With PBE+D3(BJ), we obtain for 1T-PtSe2 (P-3m1) (-1.5% biaxial strain in the (0001) plane) a density of states within about 0.2 eV of the Fermi level of 0.239 states/eV per atom, a mean Fermi velocity of 4.565 10⁵ m/s, an energy relative to the unstrained cell of 5.439 meV/atom and a mean in-plane stress, positive in tension of -2.937 GPa.